Computed values

Within r2SCAN, an O atom (bonded to 1 In and 3 Zn; 3.02 Å from the defect) at an O vacancy (charge 0; the missing O was bonded to 2 In and 1 Zn; nearest metals Zn at 1.6 Å, In at 1.7 Å, In at 1.8 Å, In at 3.3 Å and Zn at 3.6 Å) in amorphous In-Zn oxide (In:Zn = 1:2) (remark: not checked against measurements; a learned potential made the glass; with the core hole its sign may differ) is found to have an initial-state O 1s binding-energy shift (relative to its element's mean in the defect-free film) of -0.41 eV and an initial-state O 1s binding-energy shift (relative to the same atom without the defect) of 0.11 eV.
Within r2SCAN+rVV10, the reaction Si-O + NH3 → Si-NH2 + H-O of one molecule with one Si-O bond in glassy HfSiO4 (activated complex for one scissile bond (1.6 Å, chosen for a low TS), attacked Si center bound to 4 O, leaving-group O to 2 Si at 130° to the scissile bond) (remark: a learned potential made the glass; the attacked bond doesn't fully break) is found to have a Bader charge of the attacked Si of 3.23 e, a Bader charge of the leaving O of -1.54 e, a Bader charge of the molecule's N of -1.59 e and a Bader charge of the transferred H of 0.60 e.